DFT results

Formula  Space group  Theory  Result  expt.
Ti3MoAl2N2  P3m1, No. 156  MACE-MPA-0 (machine-learned potential)  lowest ω_opt(Γ) (< 0 if imaginary) 92.79 cm^-1  -
B1 NaF  -  GW (G0W0@PBE)  theoretical direct band gap 10.66 eV  band gap = 11.0 eV